First-principles data

DFT (r2SCAN) gives chromium monogermanide [P2_13] a volume of 14.7 Å³ per atom.